Calculated properties

[PBEsol on r2SCAN+rVV10 geometries] a free-standing (001) film of 6 cation layers cut from polar orthorhombic (Pca21) ZrO2, polar axis c, 1×2 cell, with 2 × (OH⁻ added on the positive face and H⁺ added on the negative face), doped with 1 Ta for Zr and 1 N for O per 53 Å² cell, dopants in the outermost cation layer at the polarization's negative face (remark: the same calculation in r2SCAN+rVV10 missed its lab check): tantalum segregation energy relative to the mid-slab position, negative values favorable = -0.915 eV per Ta
[PBEsol on r2SCAN+rVV10 geometries] a free-standing (001) film of 6 cation layers cut from monoclinic (P21/c) Hf0.5Zr0.5O2, Hf and Zr in alternate planes, 2×1 cell, bare, doped with 1 Ta for Hf and 1 N for O per 53 Å² cell, dopants in the second cation layer at the face with the lower vacuum level before doping (remark: the same calculation in r2SCAN+rVV10 missed its lab check): tantalum segregation energy relative to the mid-slab position, negative values favorable = -0.069 eV per Ta